Calculations on the cleavage of the Hf–O bond of the hafnium silicate cluster model Hf(OSiH3)2(OH)-OSiH3 by HF2⁻ in water (microsolvated by 3 extra waters, 1 mol/L etchant, metal binds the entering ligand first) with B3LYP-D4/C-PCM (remark: this method missed its lab check; the metal has fewer neighbors than in many solids, so may react far more easily than its film; the metal may hold too few waters; ωB97M-V's barriers on metals are below measured ones; forms with a further bridge, which can be much lower, were left out) yield a Gibbs energy rise at 25 °C (between the two points that set ωB97M-V's barrier) of 55.3 kJ/mol.

Calculations on interstitial P in HfO2 [Pca21] with HSE06 (remark: a lower state may be missing; the guest may have taken a host atom's site; this method missed its lab check) yield a lowest stable charge of -3 e.